Simulation summary

| Crystal | Symmetry | Case | Method | Remark | Result |
|---|---|---|---|---|---|
| BaInGa2Ge | C2, no. 5 | (100) slab, 7.2 Å film | HISS+SOC | doubtful: it includes the strain energy of another functional's geometry | E_surf 0.50 J/m2 |
| Ru4Pd2Ni2Si7Ge | Cm | - | GAM | - | electronic DOS in a window of about ±0.4 eV centered on the Fermi energy 0.345 states/eV per atom |